| compound | symmetry | functional | E_f [eV atom⁻¹] |
|---|---|---|---|
| NaAgPbSe2 | P2/c | HSE06 | -0.61 |